Simulation summary

crystal, symmetry, case, theory, remark, result, experiment
Ti₃Pd₅, P4/mmm, at 15 GPa, DFT-HSE06, -, density of states within about 0.2 eV of the Fermi level 0.442 states/eV per atom, -
InSb, Pmna, +1.5% uniaxial strain along [001], DFT-HSE06, -, "density of states within about 0.4 eV of the Fermi level 0.456 states/eV per atom; energy relative to the unstrained cell 2.069 meV/atom; uniaxial stress, positive in tension 1.508 GPa", -
Ti4Ni2Si3Ge, Amm2, on the lattice of Ti4Pd2Si3Ge, DFT-PBEsol, -, density of states within about 0.2 eV of the Fermi level 0.578 states/eV per atom, -
CsTlMnCl₄Br₂, I4̄m2, -, DFT-HSE06, -, largest spin moment on one atom 3.393 μB, -
Nb₄Zn₃, P6/mmm, -, mBEEF, doubtful, density of states within about 0.2 eV of the Fermi level 0.595 states/eV per atom, -
RbNaBi2Ti4O12, Amm2, -, DFT-PBEsol, -, volume 12.9 Å³/atom, -
Ba₃ZrTi₂O₉, Amm2, -1% biaxial strain in the (001) plane, DFT-PBEsol, -, "energy relative to the unstrained cell 3.289 meV/atom; mean in-plane stress, positive in tension -3.651 GPa", -
Nb₂MoRu₄Ag, P4/mmm, -3% biaxial strain in the (001) plane, AM05, doubtful, energy relative to the unstrained cell 7.140 meV/atom, -
GdSb₂O₄Cl, P4/mmm, -, DFT-PBEsol, -, elastic constant C44 25.57 GPa; largest spin moment on one atom 6.770 μB; Poisson's ratio (Hill average) 0.278; longitudinal speed of sound in a polycrystal 4.636 km/s; transverse speed of sound in a polycrystal 2.570 km/s; elastic Debye temperature 342.3 K, -
In4Al2NP5, Pm, -, DFT-r2SCAN, -, energy of formation -0.38 eV/atom, -
TiSi₂O₆, C222, at 5 GPa, DFT-r2SCAN, -, volume 15.0 Å³/atom, -
Au₃Sn, Fm3̄m, -, DFT (LDA), -, lowest optical phonon at the zone centre (negative if imaginary) 92.45 cm⁻¹, -
ZrNbCr₂Ge₂, P4mm, -, DFT-PBEsol, -, net moment 0.08 μB/atom, -
Bi2YS4Cl, C2/m, at 1.5 GPa, DFT-PBEsol, -, calculated band gap 1.50 eV, -
TiWAl6, C2/m, +0.5% uniaxial strain along [100], DFT-PBEsol, -, volume 15.1 Å³/atom, -
SrCoRh4P2, Immm, -, DFT-PBEsol, -, density of states within about 0.2 eV of the Fermi level 0.589 states/eV per atom, -
GeBr₃, R3̄, -, r2SCAN+D3(BJ), -, calculated smallest direct gap 3.167 eV, -
Au₅Al₂, C2/c, on the lattice of Cd5Al2, DFT-PBEsol, -, reflectance at 589 nm 76.94 %; refractive index at 589 nm 1.417; extinction coefficient at 589 nm 4.328; refractive index at 193 nm 1.230; extinction coefficient at 193 nm 1.575, -
Cr2Au3Cu, P4/mmm, -, DFT-PBEsol, not the ground state, density 13.73 g/cm³; mean distance to the nearest neighbour 2.696 Å; lattice constant a 3.174 Å; lattice constant c 9.099 Å; mean distance from the Au site to its 12 nearest neighbours 2.841 Å, -
Lu₂ScAlO₆, C2/m, -, DFT-r2SCAN, -, lattice constant a 9.271 Å; lattice constant b 5.364 Å; lattice constant c 5.309 Å; density 7.774 g/cm³; mean distance to the nearest neighbour 1.973 Å; β of the conventional cell 123.1 °, -
NaLi4CrO4, Pmmn, -, DFT-r2SCAN, -, net moment 0.30 μB/atom, -
Ag₂CuPO₄, P1, -0.8% uniaxial strain along [001], LAK, -, calculated smallest direct gap 1.255 eV, -
LaPtGa5, P4/mmm, -, optB88-vdW, doubtful: it includes the strain energy of another functional's geometry, energy of formation -0.55 eV/atom, -
C₇H₈S, P2₁, +2.4% biaxial strain in the (010) plane, rVV10, -, mean electron mass 1.36 m_e, -
CrAs2, Pnnm, -, rSCAN, not the ground state; doubtful: it includes the strain energy of another functional's geometry, energy of formation -0.23 eV/atom, -
Y₄GeBiSe₂, Imma, at 1.5 GPa, DFT-PBEsol, -, volume 24.9 Å³/atom, -
Bi2TeO6, Cmce, at 6 GPa, DFT-HSE06, -, calculated band gap 2.94 eV, -
Co3C, R-3c, -, DFT-r2SCAN, -, energy of formation 0.20 eV/atom, Co3C (Pnma): formation enthalpy 4 kcal/mol (298 K)
Pb3GeSe4, R-3m, -, rVV10, -, shear modulus (Hill average) 13.18 GPa; Young's modulus (Hill average) 33.99 GPa; highest zone-centre vibration of the computed cell 201.9 cm⁻¹; energy relative to the Pm order -4.970 meV/atom; Poisson's ratio (Hill average) 0.290, -
B₂AsP, P4̄m2, -, MACE-MPA-0 (machine-learned potential), -, shear modulus (Hill average) 89.49 GPa; Young's modulus (Hill average) 227.5 GPa; elastic constant C11 300.9 GPa; elastic constant C12 68.34 GPa; elastic constant C13 129.6 GPa; elastic constant C33 235.8 GPa, -
RaMgBiH, P3m1, -, SCAN+rVV10, -, hole mass (harmonic mean over directions) 0.313 m_e, -
NaHSe, C2/m, -, optB88-vdW, doubtful, hole mass (harmonic mean over directions) 1.224 m_e, -